Calculated properties

Q: What does hybrid DFT (HSE06) give for YScIn2N4 (C2/m) (+2.4% biaxial strain in the (001) plane)?
A: The theoretical smallest direct gap is 2.916 eV.

Task: estimate the DFT (PBEsol) result for Rb2La2SSe3 (P3m1).
Answer: bulk modulus 36 GPa

Q: What does optB86b-vdW give for HfZrB4 (Immm)?
A: The density of states within about 0.2 eV of the Fermi level is 0.104 states/eV per atom.

Q: What does GAM give for Ni3ZnAl2 (P4/mmm) (remark: without LO-TO splitting)?
A: The highest zone-center phonon is 335 cm⁻¹.

Q: What does DFT-LDA give for KAgF6 (R-3m) (at 6 GPa)?
A: The theoretical smallest direct gap is 1.380 eV.

Task: estimate the DFT (PBEsol) result for 2H-YCuO2.
Answer: formation energy -2.41 eV per atom

Q: What does DFT (PBEsol) give for cubic Pb2AlTaO6 (#225) (-1% (001) biaxial strain)?
A: The volume is 11.9 Å³ per atom.

Task: estimate the optB88-vdW result for Mg2Pd3Sb (C2/m).
Answer: density of states within about 0.4 eV of the Fermi level 0.347 states/eV per atom

Task: estimate the rev-vdW-DF2 result for rhombohedral sodium lutetium sulfide (#166) (-3% (0001) biaxial strain).
Answer: theoretical band gap 1.93 eV

Q: What does hybrid DFT (HSE06) give for monoclinic ordered Mg1.5Zn0.5GeO3 (#6)?
A: The theoretical smallest direct gap is 3.442 eV and the hole mass (harmonic mean over directions) is 2.296 m_e.

Q: What does PET-MAD-S 1.6 (machine-learned potential) give for rhombohedral Na4BaSb2 (#166) (at the lattice parameters of Na4BaAs2) (remark: without LO-TO splitting)?
A: The highest zone-center phonon is 253 cm⁻¹.

Q: What does DFT (PBEsol) give for tetragonal SrMgZnGa2 (#119) (under 4 GPa)?
A: The lowest optical phonon at the zone centre (negative if imaginary) is 98.79 cm⁻¹.

Q: What does MVS give for orthorhombic SbTaO4 (#36)?
A: The electron effective mass is 1.38 electron masses.

Q: What does DFT (r2SCAN) give for rhombohedral FrRb2Ag3As2 (#166)?
A: The lowest optical phonon at the zone centre (negative if imaginary) is 42.08 cm⁻¹.

Q: What does DFT (PBEsol) give for rhombohedral ordered Mg0.25Zn0.75S0.5Te0.5 (#160)?
A: The elastic constant C13 is 33.32 GPa, the elastic constant C33 is 109.6 GPa, the elastic constant C44 is 13.38 GPa, the Poisson's ratio (Hill average) is 0.333, the longitudinal speed of sound in a polycrystal is 4.205 km/s and the transverse speed of sound in a polycrystal is 2.104 km/s.

Task: estimate the DFT (r2SCAN) result for trigonal Sr3YAl8 (#156) (at the lattice parameters of Ca3YAl8).
Answer: phonon-limited resistivity at 300 K 26.3 μΩ cm

Q: What does DFT-LDA give for monoclinic antimony pentasulfide (#15)?
A: The shear modulus (Hill average) is 10.27 GPa, the Young's modulus (Hill average) is 28.17 GPa, the Poisson's ratio (Hill average) is 0.372, the longitudinal speed of sound in a polycrystal is 3.443 km/s, the transverse speed of sound in a polycrystal is 1.555 km/s and the elastic Debye temperature is 184.8 K.

Task: estimate the r2SCAN+SOC result for hexagonal ZrNbAlC (#187).
Answer: formation energy -0.70 eV per atom

Q: What does r2SCAN+D3(BJ) give for rhombohedral zinc metasilicate (#161) (remark: without LO-TO splitting)?
A: The highest zone-center phonon is 854 cm⁻¹.

Task: estimate the hybrid DFT (HSE06) result for trigonal NaCaInF6 (#143).
Answer: theoretical smallest direct gap 6.940 eV

Q: What does DFT (r2SCAN) give for hexagonal PdB3 (#187)?
A: The density is 6.646 g/cm³, the mean distance to the nearest neighbour is 1.816 Å, the lattice constant a is 2.921 Å, the lattice constant c is 4.695 Å and the mean distance from the Pd site to its 8 nearest neighbours is 2.316 Å.

Q: What does hybrid DFT (HSE06) give for rhombohedral ordered Hg0.2Cd0.8Se0.4Te0.6 (#160)?
A: The theoretical smallest direct gap is 0.734 eV and the hole mass (harmonic mean over directions) is 0.199 m_e.

Task: estimate the DFT (r2SCAN) result for tetragonal CaFe2Al3 (#123) (strained +1.12% in shear between [110] and [001]).
Answer: mean distance to the nearest neighbour 2.649 Å, shortest distance from Ca to its first shell of neighbours 3.107 Å and longest distance from Ca to its first shell of neighbours 3.237 Å

Task: estimate the HISS result for monoclinic Cs2Cd2SnTe4 (#12) (-2% uniaxial strain parallel to [100]).
Answer: theoretical smallest direct gap 2.205 eV

Q: What does SOGGA give for tetragonal BSi2As (#122) (+1% equibiaxial strain in (100), other strain components zero)?
A: The lowest optical phonon at the zone centre (negative if imaginary) is 140.8 cm⁻¹.

Q: What does DFT (PBEsol) give for tetragonal AgIn3P2Se2 (#115)?
A: The volume is 26.3 Å³ per atom.

Q: What does DFT (PBEsol) give for hexagonal niobium disilicide?
A: The lowest optical phonon at the zone centre (negative if imaginary) is 141.9 cm⁻¹.

Task: estimate the vdW-DF result for YInSc2Al2N6 (Cm).
Answer: theoretical band gap 1.19 eV

Q: What does MS-PBEl give for tetragonal ordered Ta1.5Nb0.5Mo (#123)?
A: The density of states within about 0.2 eV of the Fermi level is 0.929 states/eV per atom.

Q: What does DFT-LDA give for hexagonal Ni2GaSb (#187)?
A: The formation energy is -0.25 eV per atom.

Task: estimate the BEEF-vdW result for Zr3IrRh2Zn3 (P-62m).
Answer: density of states within about 0.2 eV of the Fermi level 0.826 states/eV per atom

Task: estimate the DFT (r2SCAN) result for orthorhombic MgLa2O4 (#64).
Answer: theoretical band gap 3.63 eV